First-principles data

Crystal, System, Theory, Remark, Initial-state Zn 1s binding-energy shift (relative to its element's mean in the defect-free film) [eV], Initial-state Zn 1s binding-energy shift (relative to the same atom without the defect) [eV]
amorphous In-Zn-O with In:Zn = 1:5, "Zn atom (bonded to 4 O; 3.49 Å from the defect) at interstitial H (charge -1; as H on metal; nearest metals Zn at 1.7 Å, Zn at 1.7 Å, Zn at 2.1 Å, Zn at 2.6 Å and In at 3.1 Å)", DFT-r2SCAN, "not checked against measurements; a learned potential made the glass; usually not the lowest form at this charge; without the cell's charged background, about 0.2 eV higher per unit of positive charge; with the core hole its sign may differ", -0.11, 0.00